With DFT-r2SCAN, we obtain for NiAs-type TiSb (initially P63/mmc) a calculated bandgap energy of 0.0 eV. Calculations on In3GaS6 (space group R3) (+1.5% uniaxial strain along [11-20]) with PET-OMAD-S+D3(BJ) (machine-learned potential) yield a cell volume per atom of 20 Å^3/atom.